* V_O + N near the interface of a-Al$_2$O$_3$ on a-InGaZnO$_4$, 1.4 Å into the amorphous Al2O3 from interface 2: HISS (remark: one site in one model; a metastable level in HSE06; includes a wider rearrangement of the stack; the same calculation in HSE06 missed its lab check) transition level above valence band of amorphous InGaZnO4 (+3/+2) 2.26 eV
* O vacancy next to 2 N incorporated in place of 2 O near the interface of an amorphous SiO$_2$ film on amorphous InGaZnO$_4$ in model 2, 2.3 Å into the amorphous InGaZnO4 from interface 1: r2SCAN (remark: one site in one model; one charge is only metastable; a nearby site is lower; a lower state of another sort isn't counted; includes a wider rearrangement of the stack; an unsure charge correction; its depth differs with its charge; the same calculation in HSE06 missed its lab check) transition level above valence band of amorphous InGaZnO4 (+4/+3) 2.71 eV